Computed values

wurtzite aluminum nitride (P6$_{3}$mc, #186), nitrogen monovacancy paired with substitutional carbon on the nitrogen site (VN–CN), charge +3, spin 1/2, about Cs symmetry, nucleus: Al with 3 N at 1.87 to 1.88 Å and 1 C at 2.08 Å, 2.08 Å from the atom with the most spin, mean of 2 alike by hybrid DFT (HSE06) (remark: the isotropic part lacks core polarization) => smallest-magnitude principal component of A(²⁷Al) 3.82 MHz, aluminum-27 A-tensor principal value ranked second by magnitude 4.71 MHz, aluminum-27 A-tensor principal value with the largest magnitude 40.1 MHz
sapphire (aluminum oxide), substitutional lanthanum on the aluminum site (LaAl), charge +1, spin 1/2, about C1 symmetry, nucleus: Al with 6 O at 1.84 to 1.98 Å, 1.88 Å from the atom with the most spin by hybrid DFT (HSE06) (remark: the isotropic part lacks core polarization) => smallest-magnitude principal component of A(²⁷Al) -9.53 MHz, aluminum-27 A-tensor principal value ranked second by magnitude -11.4 MHz, aluminum-27 A-tensor principal value with the largest magnitude -12.1 MHz